Simulation summary

- HfZrO4 (space group Pc), vacancy of O next to interstitial H, on the O site with 1 Hf + 2 Zr neighbours at a mean 2.11 Å, net spin 0 μB at charge +1 and 1 μB at charge 0: DD-r2SCAN (remark: one charge is never the lowest (negative U)) trap level Et − Ev (+/0) 5.37 eV, donor ionization energy (+/0) 0.96 eV
- bixbyite Sc2O3, nitrogen atom occupying an oxygen lattice site, overall spin moment 1 μB when the defect charge is 0, 0 μB when it is -1: HISS (remark: this method missed its lab check) acceptor ionization energy (0/−) 2.93 eV, trap depth Ec − Et (0/−) 3.72 eV
- 3C-GaP, vacancy-magnesium pair (V_P–Mg_Ga), ground-state structure at each charge state q: DFT-HSE06 (remark: not checked against measurements) trap level Et − Ev (−/2−) 1.62 eV, pressure dependence of the (-1/-2) level above EV, d(ET − EV)/dP -17 meV/GPa, linear pressure coefficient of E_CBM − ε(-1/-2) -4 meV/GPa
- corundum (Al2O3), tantalum atom occupying an aluminum lattice site, total magnetic moment 1 μB for q = -3 and 0 μB for q = -4, metastable configuration at q = -3: DFT-HSE06 (remark: one charge is never the lowest (negative U); an unsure charge correction) trap level Et − Ev (3−/4−) 7.01 eV, trap depth Ec − Et (3−/4−) 1.10 eV
- orthorhombic Sb2Se3, scandium atom occupying an antimony lattice site, 4c site, 5-fold coordinated by selenium, average site–Se distance 2.84 Å: r2SCAN+rVV10 with HSE06 band edges (remark: less sure for a partly filled d or f shell; a charge may not be stable) trap level Et − Ev (2+/0) 0.19 eV, trap depth Ec − Et (2+/0) 1.22 eV
- an extra Mo atom in amorphous AlN, mean over cells' lowest sites: r2SCAN+rVV10 on r2SCAN geometries (remark: not checked against measurements; a learned potential made the glass) trap level Et − Ev (3+/2+) 0.61 eV, trap level Et − Ev (2+/+) 0.89 eV, trap level Et − Ev (+/0) 1.77 eV
- monoclinic HfO2, lithium-strontium pair (Li_i–Sr_Hf), overall spin moment 1 μB when the defect charge is +2, 0 μB when it is +1: DFT-HSE06 (remark: the host itself traps this carrier about as well) trap level Et − Ev (2+/+) 0.32 eV, trap depth Ec − Et (2+/+) 5.40 eV
- cubic Dy2O3, gold interstitial: DD-RSH-CAM (remark: a lower state may be missing; spin-orbit coupling matters here, and is left out; the carriers may be the host's own; less sure for a partly filled d or f shell; the host's gap may be too wide; this method missed its lab check) trap level Et − Ev (+/−) 4.34 eV, trap depth Ec − Et (+/−) 2.38 eV
- β-Ga2O3 (space group C2/m), S on O's site, on the O site with 3 Ga neighbours at a mean 1.91 Å, net spin 0 μB at charge +2 and 1 μB at charge +1: DFT-r2SCAN (remark: one charge is never the lowest (negative U); this method missed its lab check) trap level Et − Ev (2+/+) 0.90 eV, trap depth Ec − Et (2+/+) 2.12 eV
- α-quartz GeO2 (space group P3121), magnesium atom occupying a germanium lattice site, total magnetic moment 4 μB for q = +2 and 3 μB for q = +1, metastable configuration at q = +1: DD-r2SCAN (remark: it has rearranged away from the named sites; the same atoms are lower as another defect; the spin is unsure) trap level Et − Ev (2+/+) 2.15 eV, trap depth Ec − Et (2+/+) 5.68 eV
- hexagonal La2O3 (space group P-3m1), Bi on La's site, net spin 1 μB at charge -1 and 0 μB at charge -2: DFT-r2SCAN (remark: one charge is never the lowest (negative U); the same atoms are lower as another defect; this method missed its lab check) trap level Et − Ev (−/2−) 3.10 eV, trap depth Ec − Et (−/2−) 1.13 eV
- aluminum interstitial in amorphous As2Se3, averaged over the lowest-energy site in each cell: r2SCAN+rVV10 on r2SCAN geometries (remark: not checked against measurements; a learned potential made the glass; the guest binds to a flaw of the glass in some cells; a charge between them is left out, as it didn't stay on the guest) trap level Et − Ev (3+/+) 0.01 eV
- monoclinic ZrO2, vacancy-titanium pair (V_O–Ti_Zr), ground-state structure at each charge state q: DD-r2SCAN (remark: not checked against measurements) trap level Et − Ev (+/0) 4.53 eV, pressure dependence of the (+1/0) level above EV, d(ET − EV)/dP 1 meV/GPa, linear pressure coefficient of E_CBM − ε(+1/0) 1 meV/GPa
- an extra W atom in hydrogenated amorphous silicon carbonitride (SiCN:H) with 21% H, mean over cells' lowest sites: HSE06 on r2SCAN geometries (remark: not checked against measurements; the glass is a bond-switching model; the guest binds to a flaw of the glass in some cells; inside a band) trap level Et − Ev (4+/3+) -0.42 eV
- tetragonal ordered Mg0.5Zn0.5Se (space group P-4m2), phosphorus atom occupying a selenium lattice site, atomically ordered alloy: r2SCAN+rVV10 with HSE06 band edges (remark: the host's gap may be too narrow; this method missed its lab check) acceptor ionization energy (0/−) 1.06 eV, trap depth Ec − Et (0/−) 1.88 eV
- α-GaN, cadmium-arsenic pair (Cd_Ga–As_N), ground-state structure at each charge state q: DFT-HSE06 (remark: its two charges lie on unlike sites or axes; not checked against measurements) trap level Et − Ev (+/0) 0.45 eV, pressure dependence of the (+1/0) level above EV, d(ET − EV)/dP 1 meV/GPa, linear pressure coefficient of E_CBM − ε(+1/0) 37 meV/GPa
- zinc-blende ZnSe (space group F-43m), Mo on Zn's site: DD-RSH-CAM (remark: less sure for a partly filled d or f shell) trap level Et − Ev (2+/+) 0.91 eV, trap depth Ec − Et (2+/+) 2.17 eV
- 4H-SiC (space group P63mc), O on C's site next to S on C's site, in its lowest form at each charge: DD-r2SCAN (remark: its two charges lie on unlike sites or axes; not checked against measurements) trap level Et − Ev (2+/+) 2.81 eV, pressure dependence of the (+2/+1) level above EV, d(ET − EV)/dP 7 meV/GPa, linear pressure coefficient of E_CBM − ε(+2/+1) -4 meV/GPa
- cubic ordered Ga0.75Al0.25P (space group P-43m), nickel atom occupying an aluminum lattice site, atomically ordered alloy: DD-RSH-CAM (remark: less sure for a partly filled d or f shell; this method missed its lab check) acceptor ionization energy (0/−) 0.25 eV, trap depth Ec − Et (0/−) 2.13 eV
- c-BP, palladium atom occupying a boron lattice site: G₀W₀@r2SCAN + r2SCAN relaxation energies (remark: less sure for a partly filled d or f shell; a charge may not be stable; not converged with the cell's size; not checked against measurements) trap level Et − Ev (2+/+) 0.15 eV
- rhombohedral perovskite LaAlO3, nitrogen atom occupying an oxygen lattice site: G₀W₀@r2SCAN + r2SCAN relaxation energies (remark: r2SCAN misplaces the host's 4f levels; the host's gap may be too narrow; not converged with the cell's size; not checked against measurements) acceptor ionization energy (0/−) 2.16 eV
- stibnite Sb2S3, gold atom occupying an antimony lattice site, 4c site, 6-fold coordinated by sulfur, average site–S distance 2.84 Å: G₀W₀@r2SCAN + r2SCAN+rVV10 relaxation energies (remark: spin-orbit coupling matters here, and is left out; less sure for a partly filled d or f shell; not converged with the cell's size; not checked against measurements) trap level Et − Ev (0/2−) 0.79 eV
- P substituting for S in an isolated 2H-MoS2 monolayer biaxially stretched by 4%: dielectric-dependent range-separated hybrid r2SCAN (remark: a charge is only barely stable; such values missed their lab check) trap level Et − Ev (+/0) 0.01 eV, donor ionization energy (+/0) 1.75 eV, vacuum-aligned ε(+1/0) -6.35 eV
- an extra Ti atom in hydrogenated amorphous silicon carbonitride (SiCN:H) with 39% H, mean over cells' lowest sites: DD-PBE0 on r2SCAN geometries (remark: not checked against measurements; the glass is a bond-switching model; this method may prefer other sites) trap level Et − Ev (3+/2+) 0.77 eV, trap level Et − Ev (2+/+) 1.64 eV
- beta-Si3N4 (space group P63/m), technetium atom occupying a silicon lattice site, total magnetic moment 0 μB for q = -3 and 1 μB for q = -4, metastable configuration at q = -4: DD-r2SCAN (remark: one charge is never the lowest (negative U); an unsure charge correction) trap level Et − Ev (3−/4−) 6.29 eV, trap depth Ec − Et (3−/4−) 0.66 eV
- YAG (Y3Al5O12), chlorine interstitial: DFT-HSE06 (remark: a lower state may be missing; the host's gap may be too narrow; the guest may have taken a host atom's site; this method missed its lab check) trap level Et − Ev (3+/+) 1.13 eV, trap depth Ec − Et (3+/+) 5.15 eV, trap level Et − Ev (+/0) 2.67 eV, donor ionization energy (+/0) 3.61 eV, acceptor ionization energy (0/−) 3.22 eV, trap depth Ec − Et (0/−) 3.06 eV
- P on Se's site in free-standing monolayer WSe2 (2H) under 2% biaxial tension: r2SCAN+rVV10 + spin-orbit coupling (remark: such values missed their lab check) acceptor ionization energy (0/−) 0.34 eV, trap depth Ec − Et (0/−) 0.83 eV, vacuum-aligned ε(0/-1) -4.83 eV
- cristobalite-like GeSe2 (space group I-42d), Nb on Ge's site: r2SCAN+rVV10 with HSE06 band edges (remark: less sure for a partly filled d or f shell; this method missed its lab check) trap level Et − Ev (+/0) 0.88 eV, donor ionization energy (+/0) 1.50 eV, trap level Et − Ev (0/2−) 1.72 eV, trap depth Ec − Et (0/2−) 0.65 eV
- titanium interstitial in amorphous HfO2, averaged over the lowest-energy site in each cell: r2SCAN+rVV10 on r2SCAN geometries (remark: not checked against measurements; a learned potential made the glass; an electronic state is unsure; charge or spin leaves the guest in some cells) trap level Et − Ev (2+/+) 3.23 eV, trap level Et − Ev (+/0) 3.71 eV
- MgAl2O4 spinel (space group Fd-3m), lithium atom occupying an aluminum lattice site: DD-RSH-CAM (remark: the host's gap may be too wide) trap level Et − Ev (2+/+) 1.26 eV, trap depth Ec − Et (2+/+) 7.97 eV, trap level Et − Ev (+/0) 2.03 eV, donor ionization energy (+/0) 7.21 eV, acceptor ionization energy (0/−) 3.13 eV, trap depth Ec − Et (0/−) 6.10 eV
- rhodium interstitial in amorphous In2O3, averaged over the lowest-energy site in each cell: DD-PBE0 on r2SCAN geometries (remark: not checked against measurements; a learned potential made the glass; charge or spin leaves the guest in some cells; an electronic state is unsure; a charge between them is left out, as it didn't stay on the guest) trap level Et − Ev (3+/−) 2.50 eV
- complex of two neighboring C_S defects, one in each S plane, in free-standing single-layer 2H-WS2: r2SCAN+rVV10 (remark: such values missed their lab check) trap level Et − Ev (−/2−) 2.04 eV, trap depth Ec − Et (−/2−) -0.07 eV, vacuum-aligned ε(-1/-2) -3.91 eV